First-principles data

Ga3B2As5 (I-4m2, #119) by PET-MAD-S 1.6 (machine-learned potential) => mean phonon thermal conductivity κph at a temperature of 300 K 30.21 W/mK, in-plane (⊥ c) lattice thermal conductivity at 300 K 36.35 W/mK, average κL at 300 K (isotopically pure) 31.36 W/mK
SnGe3Se8 (C2, #5) by WC => directionally averaged hole effective mass (harmonic mean) 0.369 m_0, GeSe2–SnSe2 mixing energy (I-42d endmembers as reference) 0.420 meV per atom
β-molybdenum digermanide (I4/mmm, #139) by DFT-LDA => electronic DOS in a window of about ±0.2 eV centered on the Fermi energy 0.234 states/eV per atom, average band velocity magnitude at EF 4.028 10⁵ m/s
CdPb3S3Se (R3m, #160), on the lattice of CdHg3S3Se by r2SCAN+rVV10 (remark: doubtful: a control may not isolate what it is meant to, or may not be quite as described) => computed electronic band gap 0.26 eV
FeRhCoSi (F-43m), +1% uniaxial strain along [001] by DFT (PBEsol) => volume 11.7 Å^3/atom
Pt4Pd3In (I4/mmm, #139), on the lattice of Pt4Pd3Al by BEEF-vdW => electronic DOS in a window of about ±0.2 eV centered on the Fermi energy 1.254 states/eV per atom
ScGa2N3 (Immm) by hybrid DFT (HSE06) => computed electronic band gap 2.96 eV
Lu3Sc3TaO12 (R3) by HSE03 => computed electronic band gap 0.00 eV